Computed values

Crystal & System & Functional & Remark & log10(reaction probability per collision from the gas) at 300 °C, site blocking by the layer ignored \\
\hline
reaction Ru(C2H5)Cp(CO)2* → Ru(cyclo[CCHCHCHCH])(C2H5)(CO)2* + H* on Ru(10-15) precovered with 4.1 C2H5 per nm² & 1.69 nm² of surface per periodic cell & harmonic transition-state theory on r2SCAN+rVV10//rev-vdW-DF2 & the same calculation in rev-vdW-DF2 missed its lab check on clean surfaces' barriers; the barrier may be far too high, as the path may not begin at the reactant's lowest pose; any barrier to entering the layer is left out; may be too fast, as any rise to the separated fragments isn't counted & 0.0 \\
step 1,3-cyclohexadiene* → cyclo[CH$_2$CHCHCHCHCH]* + H* on Rh(111) bearing a precoverage of 3.0 CH$_2$CHCH$_2$ per nm² & 1.01 nm² cell, chd: 1,3-cyclohexadiene & harmonic transition-state theory on optB88-vdW//rev-vdW-DF2 & the same calculation in rev-vdW-DF2 missed its lab check on clean surfaces' barriers; the barrier may be too high, as the path starts above the reactants' lowest state; the layer rearranges into a higher form than its reference, and a lower one may exist; any barrier to entering the layer is left out; may be too fast, as any rise to the separated fragments isn't counted & 0.0 \\
formation of CH$_3$O* and H* from CH$_3$OH* on the Ir(211) slab with EtCp preadsorbed at a surface density of 1.6 nm⁻² & 1.82 nm² of surface per periodic cell & harmonic transition-state theory on optB88-vdW//rev-vdW-DF2 & the same calculation in rev-vdW-DF2 missed its lab check on clean surfaces' barriers; any barrier to entering the layer is left out & 0.0 \\
reaction Mo(CH2CHCH2)Cp(CO)2* → MoCp(CO)2* + CH2CHCH2* on Mo(321) precovered with 1.8 (Cp) per nm² & 1.67 nm² of surface per periodic cell & harmonic transition-state theory on rev-vdW-DF2 & this method missed its lab check on clean surfaces' barriers; the barrier may be far too high, as the path may not begin at the reactant's lowest pose; DFT didn't follow the whole path; may be too fast, as any rise to the separated fragments isn't counted & 0.0 \\